DFT results

Within optB88-vdW//rev-vdW-DF2, the reaction Mo(CH2CHCH2)4* → Mo(CH2CHCH2)3(CH2CHCH)* + H* on Mo(110) precovered with 9.1 CO per nm² (1.75 nm² cell) (remark: the same calculation in rev-vdW-DF2 missed its lab check on clean surfaces' barriers; a lower path may have been missed) is found to have an energy of the transition state relative to the gas-phase reactant of -0.39 eV. the reaction (CH3)2NNH2* → N(CH3)2* + NH2* on Ru(0001) precovered with 1.3 hfac per nm² (1.59 nm² cell, hfac: hexafluoroacetylacetonate) was studied in r2SCAN+rVV10//rev-vdW-DF2 (remark: the same calculation in rev-vdW-DF2 missed its lab check on clean surfaces' barriers; any barrier to entering the layer is left out), where its energy of the transition state relative to the gas-phase reactant equals -2.04 eV. Within rev-vdW-DF2, the reaction TaF₅* → TaF₄* + F* on Si-terminated TaSi₂(101̄2) precovered with 15.7 F per nm² (cell cross-section 1.53 nm^2) (remark: this method missed its lab check on clean surfaces' barriers; the layer has a lower arrangement that the search missed; the surface itself rearranges; counts from the reactant's rearranged layer; the search may have missed a lower arrangement of the layer; may include a further rebuilding of the surface; any barrier to entering the layer is left out) is found to have an energy of the transition state relative to the gas-phase reactant of -0.06 eV. Within rev-vdW-DF2, the MoF₅* → MoF₄* + F* step on Si-terminated Mo₃Si(110) at a CH₃ precoverage of 5.9 nm⁻² (cell cross-section 1.35 nm^2) (remark: this method missed its lab check on clean surfaces' barriers; the surface itself rearranges; the layer rearranges into a higher form than its reference, and a lower one may exist; further bonds break past the saddle) is found to have an energy of the transition state relative to the gas-phase reactant of -1.67 eV and an energy of the transition state less that on the clean surface, both relative to the gas of 1.02 eV. the formation of CH₂CH₂I* and H* from CH₃CH₂I* on the Rh(111) slab with Cp preadsorbed at a surface density of 1.9 nm⁻² (cell cross-section 1.57 nm^2) was studied in RPBE//rev-vdW-DF2 (remark: any barrier to entering the layer is left out; only an estimate, as no saddle converged; further bonds break past the saddle), where its energy of the transition state relative to the gas-phase reactant equals 1.22 eV. the reaction Ni(tmeda)Cl2* → Ni(tmeda)Cl* + Cl* on Al/Ni-terminated NiAl(110) precovered with 7.3 CH3 per nm² (1.64 nm² cell, tmeda: tetramethylethylenediamine) was studied in r2SCAN+rVV10//rev-vdW-DF2 (remark: the same calculation in rev-vdW-DF2 missed its lab check on clean surfaces' barriers; any barrier to entering the layer is left out; only an estimate, as no saddle converged; may be bound too weakly, as this method favours another spin), where its energy of the transition state relative to the gas-phase reactant equals -0.24 eV. (CH₃)₂NNH₂* → CH₃N(CH₂)NH₂* + H* on EtCp-precovered Ir(111) (1.9 EtCp/nm²) (cell cross-section 1.61 nm^2) was studied in RPBE//rev-vdW-DF2 (remark: any barrier to entering the layer is left out), where its energy of the transition state relative to the gas-phase reactant equals 0.75 eV. Within optB88-vdW//rev-vdW-DF2, the MoO₂Br₂* → MoO₂Br* + Br* step on Si-terminated t-MoSi₂(112) at a N(CH₃)₂ precoverage of 4.0 nm⁻² (cell cross-section 1.24 nm^2) (remark: the same calculation in rev-vdW-DF2 missed its lab check on clean surfaces' barriers; the saddle has no imaginary mode on a rigid slab; the surface itself rearranges; any barrier to entering the layer is left out) is found to have an energy of the transition state relative to the gas-phase reactant of -2.47 eV.